Computed values

Task: estimate the TASK result for orthorhombic ScAsSe (#62).
Answer: conduction-band effective mass 0.48 mₑ

Q: What does HSE06 give for tetragonal BeSiSb2 (#122)?
A: The conduction-band effective mass is 0.30 mₑ.

Q: What does TPSS give for hexagonal BaPdO3 (#186)?
A: The conduction-band effective mass is 1.53 mₑ.

Q: What does PBEsol give for monoclinic NaLi3Mn2Br4Cl4 (#6) (remark: doubtful)?
A: The conduction-band effective mass is 1.82 mₑ.

Q: What does TM give for monoclinic ZrSnS4 (#15)?
A: The conduction-band effective mass is 0.67 mₑ.

Q: What does HSE06+D3 give for monoclinic Zn8Te3Se5 (#8)?
A: The conduction-band effective mass is 0.21 mₑ.

Q: What does r2SCAN+rVV10 give for monoclinic SnGe7Se8 (#8)?
A: The conduction-band effective mass is 0.24 mₑ.

Q: What does r2SCAN+D3(BJ) give for SnHgSe2 (R3m)?
A: The conduction-band effective mass is 0.31 mₑ.

Q: What does LDA give for trigonal LiRhSe2 (#164) (remark: doubtful)?
A: The conduction-band effective mass is 0.25 mₑ.

Task: estimate the r2SCAN+rVV10 result for hexagonal TiSiO4 (#186).
Answer: conduction-band effective mass 2.92 mₑ

Q: What does PBEsol give for Fr2MgSeS (Ima2)?
A: The conduction-band effective mass is 0.22 mₑ.

Task: estimate the rev-vdW-DF2 result for In2Sb4S8ClF (Cm).
Answer: conduction-band effective mass 0.34 mₑ